According to HSE, ordered Ga0.4Al0.6P0.4Sb0.6 in Cm, monoclinic has a calculated energy band gap of 0.96 eV.
At the rev-vdW-DF2 level, Co_Fe in HfFeAl5 in P4/mmm, tetragonal (sublattice concentration 1/4) (remark: doubtful: it includes the strain energy of another functional's geometry) shows a substitution energy of -0.43 eV.
According to GGA-PBEsol, CoCu6Al in R-3m, rhombohedral has a unit-cell edge length a of 4.023 Å, a c-axis lattice parameter of 19.79 Å, a mass density of 8.391 g/cm³, a nearest-neighbor distance averaged over all atoms of 2.443 Å and a minimum nearest-neighbour distance of 2.436 Å.
According to PBEsol+DMFT, a (110) slab of NbVFe2 in P4/mmm, tetragonal (3.9 Å thick) has a calculated energy band gap of 0.00 eV.
At the HSE level, an atomically thin sheet of In2Ga4Te3S3 (remark: doubtful) shows an E_vac − E_CBM of 3.84 eV.
At the PET-OMAD-S (machine-learned potential) level, InGa4AlN3As3 in P3, trigonal shows a longitudinal wave speed cL in a polycrystal of 5.150 km s⁻¹, a S-wave velocity of the polycrystalline material of 2.642 km s⁻¹ and a Debye temperature (elastic) of 341.8 K.
At the HSE level, Y4SbBi3 in P2/c shows a heat of formation of -1.22 eV atom⁻¹.
At the rVV10 level, MoSeTe in Imm2 (remark: without LO-TO splitting) shows a maximum zone-center phonon frequency (no LO-TO splitting) of 302 cm⁻¹.